SrCa₂O₃ [Immm, No. 71], Ruᵢ defect by the study of a defect (r²SCAN, against HSE06's band edges) -> defect formation energy (DFE) with EF at the center of the band gap, under defect-favoring growth conditions 7.16 eV, Ru_i formation energy (EF at midgap, elemental Ru reference) 7.16 eV
CsZr₃Se₆ [P3̄1m, No. 162] by r²SCAN -> theoretical density 4.29 g/cc, ΔE vs. competing phases -8 meV per atom, cohesive energy of the solid 4.95 eV atom⁻¹, D(EF) 0.38 per eV per atom
CuBeGa2Si3BN8 [Pc] by HSE -> theoretical lowest direct bandgap 4.04 eV, theoretical density 4.71 g/cc
NaSr₃GaSbAsTe₂ [P2₁/c, No. 14] by r²SCAN+rVV10 -> volume 31.9 Å^3/atom